Calculated properties

formula, space group, functional, result, experiment
scandium digermanide (ScGe2), Cmcm, "phonons alone in r²SCAN, at 300 K", "r2SCAN electron mean free path at 300 K, including any spin-orbit correction 6.9 nm; resistivity due to phonon scattering at 300 K, calculated with the r2SCAN functional and any correction for spin-orbit interaction 19.28 micro-ohm cm", -
InRh3Y2, P-3m1, "phonons alone in r²SCAN, at 300 K", "r2SCAN electron mean free path at 300 K, including any spin-orbit correction 16.1 nm; ρph(300 K) 18.72 micro-ohm cm", -
Ag2Sr, Imma, "phonons alone in r²SCAN, at 300 K", "r2SCAN electron mean free path at 300 K, including any spin-orbit correction 19.2 nm; ρph(300 K) 10.16 micro-ohm cm", -
Tl2CuP, R3m, "the Boltzmann equation for a metal (on r²SCAN's electron-phonon coupling, with PBEsol's spin-orbit correction)", "r2SCAN electron mean free path at 300 K, including any spin-orbit correction 5.5 nm; ρph(300 K) 71.81 micro-ohm cm; r2SCAN resistivity of a square wire of width 8 nm at 300 K, including any spin-orbit correction 68.8 micro-ohm cm; Drude relaxation time at 300 K (r2SCAN, with any spin-orbit correction) 7.2 fs; ρ_max/ρ_min over directions (r2SCAN, SOC-corrected where applicable) 27.87; electrical resistivity due to phonon scattering at 300 K in the direction of highest conductivity (r²SCAN plus any spin-orbit coupling correction) 48.73 micro-ohm cm", -
Sc5N4, R-3m, "phonons alone in r²SCAN, at 300 K", "r2SCAN electron mean free path at 300 K, including any spin-orbit correction 10.3 nm; resistivity due to phonon scattering at 300 K, calculated with the r2SCAN functional and any correction for spin-orbit interaction 36.97 micro-ohm cm", -
face-centered tetragonal indium, -, "phonons alone in r²SCAN, at 300 K", "r2SCAN electron mean free path at 300 K, including any spin-orbit correction 7.7 nm; ρph(300 K) 10.13 micro-ohm cm", "resistivity 8.37 μΩ cm (body-centred tetragonal, 293 K)"
Mo7Nb9, Pm-3m, "phonons alone in r²SCAN, at 300 K", "r2SCAN electron mean free path at 300 K, including any spin-orbit correction 12.6 nm; resistivity due to phonon scattering at 300 K, calculated with the r2SCAN functional and any correction for spin-orbit interaction 5.66 micro-ohm cm", -
ZrY3N4, Cmmm, "phonons alone in r²SCAN, at 300 K", "r2SCAN electron mean free path at 300 K, including any spin-orbit correction 12.2 nm; resistivity due to phonon scattering at 300 K, calculated with the r2SCAN functional and any correction for spin-orbit interaction 16.48 micro-ohm cm", -
Rh6Sn3B2Bi2, P-62m, "the Boltzmann equation for a metal (on r²SCAN's electron-phonon coupling, with PBEsol's spin-orbit correction)", "r2SCAN electron mean free path at 300 K, including any spin-orbit correction 5.4 nm; resistivity due to phonon scattering at 300 K, calculated with the r2SCAN functional and any correction for spin-orbit interaction 60.24 micro-ohm cm; r2SCAN resistivity of a square wire of width 8 nm at 300 K, including any spin-orbit correction 76.8 micro-ohm cm; Drude transport lifetime τtr at T = 300 K 12.98 fs; ρ_max/ρ_min over directions (r2SCAN, SOC-corrected where applicable) 2.15; electrical resistivity due to phonon scattering at 300 K in the direction of highest conductivity (r²SCAN plus any spin-orbit coupling correction) 49.49 micro-ohm cm", -
Hf3CuO, Cmcm, "the Boltzmann equation for a metal (on r²SCAN's electron-phonon coupling, with PBEsol's spin-orbit correction)", "r2SCAN electron mean free path at 300 K, including any spin-orbit correction 1.9 nm; resistivity due to phonon scattering at 300 K, calculated with the r2SCAN functional and any correction for spin-orbit interaction 95.35 micro-ohm cm; r2SCAN resistivity of a square wire of width 8 nm at 300 K, including any spin-orbit correction 60.0 micro-ohm cm; Drude relaxation time at 300 K (r2SCAN, with any spin-orbit correction) 4.4 fs; ρ_max/ρ_min over directions (r2SCAN, SOC-corrected where applicable) 3.12; electrical resistivity due to phonon scattering at 300 K in the direction of highest conductivity (r²SCAN plus any spin-orbit coupling correction) 53.05 micro-ohm cm", -
Hf2CBi, P63/mmc, "the Boltzmann equation for a metal (on r²SCAN's electron-phonon coupling, with PBEsol's spin-orbit correction)", "r2SCAN electron mean free path at 300 K, including any spin-orbit correction 6.0 nm; ρph(300 K) 22.42 micro-ohm cm; r2SCAN resistivity of a square wire of width 8 nm at 300 K, including any spin-orbit correction 25.3 micro-ohm cm; Drude relaxation time at 300 K (r2SCAN, with any spin-orbit correction) 7.8 fs; ρ_max/ρ_min over directions (r2SCAN, SOC-corrected where applicable) 3.82; electrical resistivity due to phonon scattering at 300 K in the direction of highest conductivity (r²SCAN plus any spin-orbit coupling correction) 16.91 micro-ohm cm", -
NbSi, Cmcm, "phonons alone in r²SCAN, at 300 K", "r2SCAN electron mean free path at 300 K, including any spin-orbit correction 4.1 nm; resistivity due to phonon scattering at 300 K, calculated with the r2SCAN functional and any correction for spin-orbit interaction 31.45 micro-ohm cm", -
Al2Y4O, I4/mmm, "phonons alone in r²SCAN, at 300 K", "r2SCAN electron mean free path at 300 K, including any spin-orbit correction 6.5 nm; resistivity due to phonon scattering at 300 K, calculated with the r2SCAN functional and any correction for spin-orbit interaction 112.09 micro-ohm cm", -
GaTi3N4, Pm-3m, "phonons alone in r²SCAN, at 300 K", "r2SCAN electron mean free path at 300 K, including any spin-orbit correction 2.8 nm; ρph(300 K) 29.43 micro-ohm cm", -
CrB-type yttrium monosilicide, Cmcm, "phonons alone in r²SCAN, at 300 K", "r2SCAN electron mean free path at 300 K, including any spin-orbit correction 8.4 nm; resistivity due to phonon scattering at 300 K, calculated with the r2SCAN functional and any correction for spin-orbit interaction 23.57 micro-ohm cm", -
In6Se3S2, R-3m, "phonons alone in r²SCAN, at 300 K", "r2SCAN electron mean free path at 300 K, including any spin-orbit correction 5.6 nm; ρph(300 K) 106.86 micro-ohm cm", -
Au4LaBa3, P4/mmm, "the Boltzmann equation for a metal (on r²SCAN's electron-phonon coupling, with PBEsol's spin-orbit correction)", "r2SCAN electron mean free path at 300 K, including any spin-orbit correction 4.1 nm; ρph(300 K) 44.13 micro-ohm cm; r2SCAN resistivity of a square wire of width 8 nm at 300 K, including any spin-orbit correction 54.1 micro-ohm cm; Drude relaxation time at 300 K (r2SCAN, with any spin-orbit correction) 7.7 fs; ρ_max/ρ_min over directions (r2SCAN, SOC-corrected where applicable) 1.09; electrical resistivity due to phonon scattering at 300 K in the direction of highest conductivity (r²SCAN plus any spin-orbit coupling correction) 42.89 micro-ohm cm", -
Dy4P3, R-3m, "phonons alone in r²SCAN, at 300 K", "r2SCAN electron mean free path at 300 K, including any spin-orbit correction 14.6 nm; ρph(300 K) 28.47 micro-ohm cm", -
Lu5GeS5, C2/m, "the Boltzmann equation for a metal (on r²SCAN's electron-phonon coupling, with PBEsol's spin-orbit correction)", "r2SCAN electron mean free path at 300 K, including any spin-orbit correction 13.4 nm; resistivity due to phonon scattering at 300 K, calculated with the r2SCAN functional and any correction for spin-orbit interaction 26.52 micro-ohm cm; r2SCAN resistivity of a square wire of width 8 nm at 300 K, including any spin-orbit correction 44.2 micro-ohm cm; Drude relaxation time at 300 K (r2SCAN, with any spin-orbit correction) 18.6 fs; ρ_max/ρ_min over directions (r2SCAN, SOC-corrected where applicable) 1.37; electrical resistivity due to phonon scattering at 300 K in the direction of highest conductivity (r²SCAN plus any spin-orbit coupling correction) 22.65 micro-ohm cm", -
Ca2RuGe2, C2/m, "phonons alone in r²SCAN, at 300 K", "r2SCAN electron mean free path at 300 K, including any spin-orbit correction 4.3 nm; resistivity due to phonon scattering at 300 K, calculated with the r2SCAN functional and any correction for spin-orbit interaction 62.27 micro-ohm cm", -
ScZr2N2, Immm, "phonons alone in r²SCAN, at 300 K", "r2SCAN electron mean free path at 300 K, including any spin-orbit correction 3.8 nm; resistivity due to phonon scattering at 300 K, calculated with the r2SCAN functional and any correction for spin-orbit interaction 39.30 micro-ohm cm", -
ordered SrIn0.5Al1.5, Cm, "phonons alone in r²SCAN, at 300 K", "r2SCAN electron mean free path at 300 K, including any spin-orbit correction 16.9 nm; resistivity due to phonon scattering at 300 K, calculated with the r2SCAN functional and any correction for spin-orbit interaction 33.03 micro-ohm cm", -
Zr2SiAs3, P-4m2, "phonons alone in r²SCAN, at 300 K", "r2SCAN electron mean free path at 300 K, including any spin-orbit correction 7.6 nm; resistivity due to phonon scattering at 300 K, calculated with the r2SCAN functional and any correction for spin-orbit interaction 31.09 micro-ohm cm", -
Nb2CuSi2, Immm, "phonons alone in r²SCAN, at 300 K", "r2SCAN electron mean free path at 300 K, including any spin-orbit correction 6.3 nm; ρph(300 K) 23.46 micro-ohm cm", -